Computed values

Formula & Space group & System & Theory & Remark & Ballistic conductance per width (Fermi level shifted by -0.2 eV) [G₀/nm] & Ballistic conductance per width (Fermi level shifted by -0.1 eV) [G₀/nm] & Ballistic conductance per width (Fermi level shifted by +0.1 eV) [G₀/nm] & Ballistic conductance per width (Fermi level shifted by +0.2 eV) [G₀/nm] \\
\hline
cubic iridium & No. 225 & suspended (111)-oriented film, 0.67 nm in thickness,, 3 atomic layers, with 7.8 O atoms/nm² adsorbed in an ordered layer on the top face, 300 K, current along [1-21] & r2SCAN & not checked against measurements; magnetic here, unlike the bulk, perhaps spuriously; functionals differ widely on its moments & 13.0 & 13.5 & 12.5 & 12.5 \\